DFT results

We ran r2SCAN on Zr3Al2C2 (space group R-3m) and found that its volume is 17 Å³/atom.